r2SCAN run on rhombohedral intermetallic AgAl4 (space group R-3m) finished: net magnetic moment = 0.00 μB/atom
r2SCAN run on rhombohedral Bi3InO6 (bismuth indium oxide) (space group R-3) finished: net magnetic moment = 0.00 μB/atom
r2SCAN run on rhombohedral HfZrN2 (hafnium zirconium nitride) (space group R-3m) finished: net magnetic moment = 0.00 μB/atom
r2SCAN run on monoclinic TlIn5S6 (thallium indium sulfide) (space group P21/m) finished: net magnetic moment = 0.00 μB/atom
r2SCAN run on orthorhombic Hf2ZrSi2 (hafnium zirconium silicide) (space group Cmmm) finished: net magnetic moment = 0.00 μB/atom
r2SCAN run on Hf3AlC4 (space group Pm-3m) finished: net magnetic moment = 0.00 μB/atom
r2SCAN run on rhombohedral GaAgGeO4 (space group R3c) finished: net magnetic moment = 0.00 μB/atom
r2SCAN run on Mn2SiO4 (space group Pnma) finished: net magnetic moment = 0.00 μB/atom